polar orthorhombic hafnium oxide (#29), complex of a strontium substitutional on hafnium and a strontium substitutional on hafnium, lowest-energy configuration for each charge state / DD-r2SCAN (remark: not checked against measurements) / relaxation volume ΔV_rel of the -2 charge state, Fermi energy at the valence band edge 29.3 Å3 / relaxation volume for q = -2, E_F at the CBM 25.7 Å3 / strain derivative of the defect formation energy, dE_f/dε, for biaxial tension in the (001) plane, q = -2, E_F at the VBM -525 meV/% / dE_f/dε (uniaxial stress ∥ [100], tensile ε > 0, q = -2, E_F = E_VBM) -75 meV/%